At the DFT-r2SCAN level, an interstitial H atom near the interface of In$_{0.5}$Ga$_{0.5}$P strained in-plane to GaAs(001) (4.2 Å into the GaAs from interface 1, bonded to 1 As + 1 Ga at charge +1, bonded to 1 Ga at charge -1, Fermi level at the VBM of GaAs, against H2 molecules) (remark: one site in one model; not checked against measurements) shows a ΔH$_f$ (q = +1) of 0.98 eV and a ΔH$_f$ (q = 0) of 1.91 eV.
According to RPBE//r2SCAN+rVV10, the reaction 1/2 O2(g) → O(surface) on Rh(111) slab, initially bare, with O surface coverage of 12.1 atoms per square nanometre (in-plane supercell area: 0.75 nm2) (remark: r2SCAN+rVV10 missed its lab check; a rebuilt layer, which a real surface needn't reach; r2SCAN+rVV10's magnetism here may be an artefact) has a mean energy change of the reaction on going from zero to this coverage of -1.12 eV and a coverage-averaged reaction energy, 8.0 nm⁻² → this coverage of -0.59 eV.